Calculated properties

Compound	Space group	System	Functional	Volume [Å³ per atom]
Y<sub>2</sub>TaNbO<sub>8</sub>	P2, #3	4 GPa	DFT-LDA	11.5
TaNi<sub>3</sub>GeSi<sub>3</sub>	Pm, #6	+0.75% biaxial strain parallel to (001)	GGA-PBE	13.8
TaNbC<sub>2</sub>	P-6m2, #187	-	MACE-MPA-0 (machine-learned potential)	13.1
BaSrZrTiO6	Pmm2	+0.75% uniaxial strain along [001]	MACE-MPA-0 (machine-learned potential)	14.2